## B8 MgTe, +2% [11-20] uniaxial strain, lateral dimensions fixed
DFT-PBEsol results
electron band mass: 0.28 m₀

## TiGeO4 (I-4)
DFT-r2SCAN results
electron band mass: 1.97 m₀

## Y2ScAlN4 (I-4m2)
AM05 results
electron band mass: 0.23 m₀

## C20H16Br2 (P-1), at 1.5 GPa
r2SCAN+D3(BJ)+SOC results
electron band mass: 1.33 m₀